1. tetragonal Ce2NiAl4Ge2 [I4/mmm]: r2SCAN largest atomic magnetic moment 0.92 μ_B, saturation magnetization 0.00 T, spin polarization ratio at the Fermi energy (absolute value) 0.00 %, energetic preference for ferromagnetism over the lowest-lying alternative ordering -20 meV per magnetic atom
2. monoclinic C6ON4(21-3) [P2_1/c]: r2SCAN+rVV10 γ_surf 0.16 J m⁻²
3. orthorhombic Rb2SiAs2 [Ibam]: HSE06 calculated minimum vertical gap between the valence and conduction bands 2.05 eV, calculated fundamental gap including spin–orbit effects 1.70 eV
4. orthorhombic CuTaS3 [Pnma]: r2SCAN+rVV10 ΔHf -0.92 eV atom⁻¹